Computed values

Task: estimate the r2SCAN meta-GGA result for Cu₂Ti₂O₅ (copper titanium oxide) [C2/m, #12].
Answer: theoretical band gap 0.00 eV